DFT results

We ran AM05 on tetragonal SrMgNi$_{4}$O$_{8}$ in I-4m2 (spins ferromagnetic) and found that its net magnetization is 0.28 μB/atom.